First-principles data

GGA-PBEsol gives M'-yttrium tantalate (space group P2/c) a mean distance from Y to its 8 nearest neighbours of 2.353 Å.